DFT results

When a freestanding sheet of Sn2PtS6 (R-3) (number of layers: 2) is calculated with HSE06+D3, the E_vac − E_VBM is 7.26 eV.

We ran r2SCAN on the (100) surface of YInGaN3 (P21) (10.6 Å film) and found that its E_vac − E_VBM is 5.85 eV.